Simulation summary

KB₂PO₆ in P1̄ | DFT-HSE06 | computed band gap Eg 6.92 eV
anti-B-sesquioxide-type magnesium nitride(001) slab, 10.6 Å film | DFT-PBEsol | surface energy σ 2.29 J/m²